Calculated properties

Ga vacancy with added H near the interface of amorphous SiO2 on amorphous InGaZnO4 (model 2), a-InGaZnO₄ side of interface 1, d = 2.4 Å
functional: hybrid DFT (HSE06)
remark: one site in one model; includes a wider rearrangement of the stack; not checked against measurements
binding energy (positive if bound) relative to interstitial H 5.0 Å into the amorphous InGaZnO4 (Fermi level at the VBM of amorphous InGaZnO4): 0.36 eV